First-principles data

[PW6B95-D3(BJ)//ωB97X-D3(BJ)] product complex of the gas-phase abstraction Ir(MeCp)(chd) + O → Ir(cyclo[C(CH2)CHCHCHCH])(chd) + OH, triplet; chd: 1,3-cyclohexadiene (remark: not checked against measurements): ΔH_298 with respect to the isolated reactants = -125.5 kJ/mol
[harmonic transition-state theory on optB88-vdW//rev-vdW-DF2] CH₃CH(CH₃)NCHCH₃(ads) → CH₃CH(CH₃)NCCH₃(ads) + H(ads) on NiSi(111) with mixed Ni/Si termination (remark: the same calculation in rev-vdW-DF2 missed its lab check on barriers): 200 °C forward rate constant, log10(k/s⁻¹) = 8.4, 300 °C forward rate constant, log10(k/s⁻¹) = 9.3, 400 °C forward rate constant, log10(k/s⁻¹) = 10.0, log10 k_b (s⁻¹ per site, unit coverages) at 300 °C = 6.6, log10 of the reactive sticking probability at 300 °C = 0.0